Simulation summary

formula & symmetry & case & method & remark & result \\
\hline
4H-SiC & - & Al-O pair (Al$_{Si}$–O$_{i}$), 4H host, defect of charge -1 at the Si site having 4 C atoms between 1.88 and 1.89 Å away & r2SCAN & such values missed their lab check & C 1s binding energy shift relative to defect-free bulk in the initial-state approximation (single atom 1.9 Å from the defect centre) -1.56 eV; initial-state contribution to the C 1s XPS binding-energy shift from the pristine crystal, averaged over 2 atoms 2.1 Å from the defect centre -1.12 eV; C 1s binding energy shift relative to defect-free bulk in the initial-state approximation (single atom 2.2 Å from the defect centre) 0.46 eV; C 1s binding energy shift relative to defect-free bulk in the initial-state approximation (single atom 3.2 Å from the defect centre) -1.02 eV; initial-state contribution to the C 1s XPS binding-energy shift from the pristine crystal, averaged over 2 atoms 3.4 Å from the defect centre -0.33 eV \\
C & Fd$\bar{3}$m & C-H pair (C$_{i}$–H$_{i}$), charge state +1 & r2SCAN & such values missed their lab check & C 1s binding energy shift relative to defect-free bulk in the initial-state approximation (single atom 2.1 Å from the defect centre) 0.75 eV; initial-state contribution to the C 1s XPS binding-energy shift from the pristine crystal, averaged over 2 atoms 2.2 Å from the defect centre 0.98 eV; ΔE$_{B}$(C 1s) relative to the perfect crystal (initial state, mean of 2 atoms 2.7 Å from the defect centre, 3rd highest value among 3 kinds of site there) 0.61 eV; initial-state C 1s BE shift vs. pristine bulk (2-atom average, 2.7 Å from defect center, 2nd highest value of 3 site types there) 1.08 eV; C 1s binding energy shift from the defect-free crystal in the initial-state approximation, for one atom 2.7 Å from the defect centre (highest value of 3 site types at this distance) 1.16 eV; C 1s binding energy shift relative to defect-free bulk in the initial-state approximation (single atom 2.8 Å from the defect centre) 0.65 eV \\